First-principles data

compound, symmetry, functional, result
CsLiCl2, C2/c, r2SCAN+rVV10, [101] hole mass 2.4 m_0; hole effective mass along a direction 17° from [10−1] 12 m_0; hole eff. mass (b direction) 34 m_0
H₃PO₄, P2₁/c, r2SCAN+rVV10, [101] hole mass 2.4 m_0; hole eff. mass (b direction) 6.8 m_0; mh at 23° to [100] 9.3 m_0
CaAg₂ZrF₈, I-4, r2SCAN meta-GGA, "mh (∥ ab) 6.5 m_0; c-axis hole mass mh,c 20 m_0"
BaFeNpO₅, C2/c, r2SCAN+U, hole eff. mass (b direction) 6.3 m_0; hole effective mass at 19° from the normal to the bc plane 8.3 m_0; hole effective mass at 19° from the c axis 25 m_0
Cd(VO)₂(PO₄)₂, P2₁/c, r2SCAN+U, a-axis hole effective mass 2.3 m_0
C₈H₃Cl₂CuNO₄, P2₁/c, r2SCAN+rVV10, "c-axis hole mass mh,c 3.3 m_0; hole eff. mass (b direction) 6.8 m_0; effective hole mass mh along the reciprocal axis a* 25 m_0"
CaPdP₂O₇, Imma, r2SCAN meta-GGA, a-axis hole effective mass 0.31 m_0
RbGaO₂, Pbca, r2SCAN meta-GGA, "c-axis hole mass mh,c 4.0 m_0; hole eff. mass (b direction) 4.4 m_0; a-axis hole effective mass 14 m_0"